Crystal, Symmetry, Method, Mass density [g/cc], Decomposition energy ΔEd (compound minus competing phases) [meV atom⁻¹], E_coh [eV per atom]
triclinic NiSi15C8N32, #1, r2SCAN, 2.33, 146, 5.82
BiSbSi2Te6, R3, r2SCAN+rVV10, 5.80, 0, 3.18